{"formula": "ScF3 (100) facet at its site of sixfold coordination", "case": "ligand transfer F* + Hacac → acac* + HF, which hands acac to a top Sc atom (originally bonded to 6 F), 1.62 nm² cell", "xc": "r2SCAN+rVV10", "remark": "the saddle covers only part of the step", "r(O-Sc) at the TS, bond formed [Å]": 2.01, "r(H-F) at the TS, bond formed [Å]": 0.97, "interatomic H-O distance in the activated complex (bond cleaved by the reaction) [Å]": 1.57, "interatomic F-Sc distance in the activated complex (bond cleaved by the reaction) [Å]": 2.72, "lower bound on the imaginary-mode wavenumber of the transition state [cm⁻¹]": 54}